GdIr4B4 (P42/n): theory against experiment

Lattice constant c: calculated: PBE+U 3.989 Å | measured: 3.979 Å (NdCo4B4 type, X-ray diffraction)
Lattice constant a: calculated: PBE+U 7.658 Å | measured: 7.571 Å (NdCo4B4 type, X-ray diffraction)